| Crystal | System | Method | Remark | Strain energy relative to the stress-free cell [meV per formula unit] | Mean in-plane stress (positive if tensile) [GPa] |
|---|---|---|---|---|---|
| TiO2 (rutile) | P42/mnm phase, (001) film, biaxial strain of -0.5% | LDA | not checked against measurements | 1.7 | -2.0 |